According to MACE-MPA-0 (machine-learned potential), a neutral Si vacancy (V_Si) in trigonal Al3CoY3Si2 (space group P31m, no. 157) (27-atom supercell, elemental reference states) has a formation energy of 2.19 eV.
At the HSE level, a neutral O vacancy (V_O) (3-fold site) in monoclinic ThNa2Rb2O4 (space group C2/m, no. 12) (27-atom supercell, elemental reference states) (remark: doubtful: it includes the strain energy of another functional's geometry) shows a formation energy of 5.50 eV.
At the r²SCAN level, neutral antisite Ru on the Pt sublattice (Ru_Pt) in monoclinic Pt2IrRuLa8 (space group P2/m, no. 10) (24-atom supercell, elemental reference states) shows a formation energy of 1.61 eV.
At the HSE level, neutral antisite Ta on the Nb sublattice (Ta_Nb) (site 1 of 3) in monoclinic Nb3TaHf4N8 (space group Pm, no. 6) (32-atom supercell, elemental reference states) (remark: doubtful: it includes the strain energy of another functional's geometry) shows a formation energy of 0.10 eV.
According to r2SCAN+rVV10, a neutral Nb interstitial in LiBa5Nb4O15 (space group R-3m) (25-atom cell, from the pure elements) has a formation energy of 3.46 eV.
At the optB88-vdW level, a neutral Rb vacancy (V_Rb) in monoclinic Zn2Rb2OS2 (space group C2/m, no. 12) (28-atom supercell, elemental reference states) (remark: doubtful: it includes the strain energy of another functional's geometry) shows a formation energy of 3.57 eV.
According to HSE, a neutral S vacancy (V_S) (site 3 of 4) in rhombohedral Cd7S4Se3 (space group R3m, no. 160) (42-atom supercell, elemental reference states) (remark: doubtful: it includes the strain energy of another functional's geometry) has a formation energy of 2.82 eV.
At the r²SCAN level, a neutral N interstitial in InAl5N3P3 (space group P3m1) (48-atom cell, from the pure elements) shows a formation energy of -0.93 eV.
At the r²SCAN level, a neutral Zn vacancy (V_Zn) in tetragonal Zn2AcPN4 (space group I-42m, no. 121) (32-atom supercell, elemental reference states) shows a formation energy of 2.62 eV.
According to MACE-MPA-0 (machine-learned potential), a neutral Cr vacancy (Vac_Cr) (next to 8 Cr) in cubic Cr5V3 (space group Im-3m, no. 229) (supercell of 32 atoms, under chromium-rich conditions) has a formation energy of 3.53 eV.
At the GGA-PBEsol level, a neutral Sr vacancy in Ba3Sr3AgZn2 (space group P31m) (27-atom cell, from the pure elements) shows a formation energy of 0.68 eV.
At the r²SCAN level, a neutral Pd vacancy (V_Pd) (12-fold site) in tetragonal SnPd5Se (space group P4/mmm, no. 123) (28-atom supercell, elemental reference states) shows a formation energy of 1.00 eV.
According to r2SCAN+rVV10, a neutral Si vacancy (V_Si) (site 2 of 2) in orthorhombic ordered Sn0.6Si0.4 (space group Imma, no. 74) (supercell of 30 atoms, under tin-rich conditions) has a formation energy of 2.32 eV.
At the AM05 level, a neutral native Se interstitial (Se_i) in rhombohedral SnInNi3Se2 (space group R-3m, no. 166) (28-atom supercell, elemental reference states) (remark: doubtful: it includes the strain energy of another functional's geometry) shows a formation energy of 2.15 eV.
At the PBEsol+D3 level, a neutral H interstitial defect (H_i) in tetragonal AlIn4AgSe8 (space group P-42m, no. 111) (28-atom supercell, elemental reference states) (remark: doubtful: it includes the strain energy of another functional's geometry) shows a formation energy of 0.64 eV.
According to HSE, a neutral native P interstitial (P_i) in tetragonal TaP (space group I4_1md, no. 109) (supercell of 36 atoms, under phosphorus-rich conditions) (remark: doubtful: it includes the strain energy of another functional's geometry) has a formation energy of 4.85 eV.
At the SevenNet-0 (machine-learned potential) level, a neutral F vacancy (V_F) (site 1 of 3) in monoclinic RhAgF5 (space group C2/c, no. 15) (28-atom supercell, elemental reference states) shows a formation energy of 2.96 eV.
According to GGA-PBEsol, a neutral In vacancy (V_In) in rhombohedral ordered Ag3In0.5Al0.5 (space group R-3, no. 148) (32-atom supercell, elemental reference states) (remark: doubtful) has a formation energy of 1.47 eV.
According to r²SCAN, a neutral Pd vacancy in Ca2PdCuAl4 (space group Amm2) (32-atom cell, from the pure elements) has a formation energy of 2.85 eV.
According to BLYP, a neutral native Zn interstitial (Zn_i) in cubic ordered ZnS0.25Se0.75 (space group P-43m, no. 215) (32-atom supercell, elemental reference states) (remark: doubtful: it includes the strain energy of another functional's geometry) has a formation energy of 3.65 eV.
According to optB88-vdW, neutral antisite Te on the Se sublattice (Te_Se) (site 2 of 4) in triclinic Mo3TaSe4Te4 (space group P1, no. 1) (24-atom supercell, elemental reference states) (remark: doubtful: it includes the strain energy of another functional's geometry) has a formation energy of 0.99 eV.
At the r2SCAN+D3(BJ)-ATM level, a neutral Nb-on-Ta antisite (site 2 of 2) in Ta2NbV2N5 (space group P3m1) (40-atom cell, from the pure elements) shows a formation energy of 0.05 eV.
According to rMS-RPBEl, a neutral Au-on-Pd antisite in Pd4AuIn3 (space group P4/mmm) (32-atom cell, from the pure elements) (remark: doubtful: it includes the strain energy of another functional's geometry) has a formation energy of 0.69 eV.
At the r²SCAN level, a neutral Zn-on-Rh antisite (4-fold site) in La2Rh3ZnGe4 (space group P-4m2) (30-atom cell, from the pure elements) shows a formation energy of 0.27 eV.